r2SCAN gives a Zn atom (bonded to 4 O; 2.99 Å from the defect) at interstitial H (charge +1; as a hydroxyl; nearest metals Zn at 2.4 Å, In at 2.6 Å, In at 2.7 Å, Zn at 2.9 Å and Zn at 3.0 Å) in amorphous InGaZnO4 cooled from the melt at 3 K/ps (remark: not checked against measurements; a learned potential made the glass; without the cell's charged background, about 0.2 eV higher per unit of positive charge; with the core hole its sign may differ) an initial-state Zn 1s binding-energy shift (relative to its element's mean in the defect-free film) of -0.07 eV and an initial-state Zn 1s binding-energy shift (relative to the same atom without the defect) of 0.07 eV.